First-principles data

| crystal | symmetry | case | theory | remark | E_form [eV per atom] | experiment |
|---|---|---|---|---|---|---|
| Li2TaAsO6 | R-3 | - | PW91 | doubtful: it includes the strain energy of another functional's geometry | -2.08 | - |
| NbPtNi | Imm2 | - | RPBE | - | -0.50 | - |
| PbPt3S4Se4 | P2/m | - | r2SCAN+rVV10 | doubtful: it includes the strain energy of another functional's geometry | -0.33 | - |
| Fe5MnO8 | F-43m | - | WC | doubtful: it includes the strain energy of another functional's geometry | -1.35 | - |
| Dy2Fe12Al5 | R3m | - | GGA-PBE | - | -0.21 | - |
| Sb2CO5 | Imm2 | - | SevenNet-l3i5+D3(BJ) (machine-learned potential) | - | -1.20 | - |
| LiSbS2 | I4_1/amd | - | GGA-PBEsol | - | -0.72 | - |
| In2AlPSb2 | Cm | - | GGA-PBE | - | -0.16 | - |
| In2TeO3 | Pma2 | - | GGA-PBE | doubtful: it includes the strain energy of another functional's geometry | -0.72 | - |
| Sc2InGaO6 | P-6m2 | - | MS2 | doubtful: it includes the strain energy of another functional's geometry | -2.62 | - |
| lanthanum chromium triantimonide | Pbcm | - | DFT-LDA | doubtful: it includes the strain energy of another functional's geometry | -0.45 | - |
| Mg2HgS3 | P3m1 | - | GGA-PBEsol | - | -1.02 | - |
| diphosphorus trioxide | - | 2D sheet | PBEsol+D3(BJ) | doubtful: it includes the strain energy of another functional's geometry | -1.53 | - |
| Ca2AgGe | Amm2 | - | GGA-PBEsol | - | -0.45 | - |
| Sn4PbSi3 | Pmm2 | - | DFT-LDA | - | 0.20 | - |
| SnSrTi2O6 | P4/mmm | - | r²SCAN | doubtful: it includes the strain energy of another functional's geometry | -2.94 | - |
| Ru11Mo | Pmm2 | - | SevenNet-0 (machine-learned potential) | - | 0.00 | - |
| Ga2Al2PN3 | Pmm2 | - | MACE-MPA-0 (machine-learned potential) | - | -0.71 | - |
| CdRuPAs | R3m | - | r²SCAN | doubtful: it includes the strain energy of another functional's geometry | 0.01 | - |
| thorium titanate | C2/c | - | r²SCAN | - | -3.62 | ThTi2O6 (brannerite, C2/m): formation enthalpy -3095 kJ/mol (drop solution calorimetry) |
| SrAg2ZrSn2 | R3m | - | TPSS | doubtful: it includes the strain energy of another functional's geometry | -0.28 | - |
| ordered Sn0.5Si0.5C | P3m1 | - | MACE-MPA-0 (machine-learned potential) | - | 0.36 | - |
| Ga6AsSb5 | Cm | - | r²SCAN | - | -0.24 | - |
| Pb2Zn2S3Te | P3m1 | - | PET-OMat-S (machine-learned potential) | - | -0.47 | - |